First-principles data

* Cs4PoO5 in I4: r2SCAN meta-GGA closest Po–O contact distance 1.97 Å, closest Cs–O contact distance 2.96 Å